Task: estimate the r2SCAN result for a Hf_Sc center in MgSc₂Ir (space group Fm3̄m) (1 in 16).
Answer: density of states within about 0.4 eV of the Fermi level 0.614 states/eV per atom

Q: What does vdW-DF2 give for a (010) surface slab of Mg₂NiGa₃ (about 8 Å thick (on the ordered crystal's own axes), with Cd for the outermost Mg) (remark: doubtful)?
A: The density of states within about 0.2 eV of the Fermi level is 0.400 states/eV per atom.

Q: What does r²SCAN+rVV10+SOC give for a V_La[0] center in La₂Au₄GaSi₃ (space group P4̄m2) (30-atom cell)?
A: The density of states within about 0.4 eV of the Fermi level is 0.384 states/eV per atom.

Task: estimate the HSE06 result for the BaGaAl (1 0 0) surface (space group P4/nmm) (4.4 Å film).
Answer: ionization energy 2.8 eV

Q: What does r²SCAN+SOC give for a Pt_Pd center (site 2 of 5) in ScNbPd₁₄ (space group P4/mmm) (1 in 28)?
A: The density of states within about 0.4 eV of the Fermi level is 0.902 states/eV per atom.

Task: estimate the TM result for an As_Ge center (site 5 of 6) in Sn₅Ge₆Si₅ (space group P1) (1 in 12).
Answer: calculated gap between filled and empty levels 0.000 eV

Q: What does LDA give for a neutral Hf-on-Ir antisite (11-fold site) in HfIr6Si4 (space group P-6m2) (33-atom cell, from the pure elements) (remark: doubtful: it includes the strain energy of another functional's geometry)?
A: The formation energy is -0.1 eV.

Q: What does HSE06 give for a N_O center (site 1 of 3) in LiBa₅Nb₄O₁₅ (space group R3̄m) (1 in 15)?
A: The substitution energy is 2.6 eV.